{"formula": "InSnSb(11-20) slab", "sg": "P63mc", "case": "film 8.5 angstroms in thickness", "xc": "DFT-PBEsol", "electronic density of states near the Fermi level (within about 0.2 eV) [states/eV per atom]": 0.338}
{"formula": "TiNi3Al4(100) slab", "sg": "I4/mmm", "case": "film 3.9 angstroms in thickness", "xc": "DFT-HSE06", "electronic density of states near the Fermi level (within about 0.2 eV) [states/eV per atom]": 0.353, "degree of spin polarisation around EF [%]": 13.88, "maximum local spin moment [μB]": 1.189}
{"formula": "NbSn2(101) slab", "sg": "I4/mcm", "case": "film 4.3 angstroms in thickness", "xc": "optPBE-vdW", "electronic density of states near the Fermi level (within about 0.2 eV) [states/eV per atom]": 0.735}
{"formula": "La4AsTe3(10-10) slab", "sg": "R-3m", "case": "film 6.4 angstroms in thickness", "xc": "DFT-PBEsol", "electronic density of states near the Fermi level (within about 0.2 eV) [states/eV per atom]": 0.861}
{"formula": "Sc3Pt2Ga3", "case": "(10-10)-oriented slab, thickness t ≈ 12 Å (ordered-cell indices), Pd substitution at the outermost Pt sites", "xc": "DFT-PBEsol", "remark": "doubtful", "electronic density of states near the Fermi level (within about 0.2 eV) [states/eV per atom]": 0.576}
{"formula": "Sc3Ga", "case": "(10-10)-oriented slab, approximately 11 Å thick, with Mg on the outermost Sc sites", "xc": "HSE12s", "electronic density of states near the Fermi level (within about 0.2 eV) [states/eV per atom]": 0.672}
{"formula": "RhIn2", "sg": "Fm-3m", "case": "(110) surface, 11.1 Å film", "xc": "optB88-vdW", "electronic density of states near the Fermi level (within about 0.2 eV) [states/eV per atom]": 0.531}
{"formula": "BaRuIrGe2", "sg": "I-4m2", "case": "(100) surface, 17.1 Å film", "xc": "HISS", "electronic density of states near the Fermi level (within about 0.2 eV) [states/eV per atom]": 0.259}
{"formula": "Ta2RuCoSi2", "sg": "R-3m", "xc": "HISS+SOC", "electronic density of states near the Fermi level (within about 0.2 eV) [states/eV per atom]": 0.735}
{"formula": "Y2Au2Bi(100) slab", "sg": "P4/mbm", "case": "film 11.8 angstroms in thickness", "xc": "rev-vdW-DF2", "electronic density of states near the Fermi level (within about 0.2 eV) [states/eV per atom]": 0.693}
{"formula": "MgVN2", "sg": "R-3m", "case": "(10-10) surface, 5.8 Å film", "xc": "DFT-PBEsol", "electronic density of states near the Fermi level (within about 0.2 eV) [states/eV per atom]": 0.243, "degree of spin polarisation around EF [%]": 15.20, "maximum local spin moment [μB]": 0.787}
{"formula": "Au4Al(010) slab", "sg": "Cmmm", "case": "film 4.9 angstroms in thickness", "xc": "DFT-PBEsol", "electronic density of states near the Fermi level (within about 0.2 eV) [states/eV per atom]": 0.330}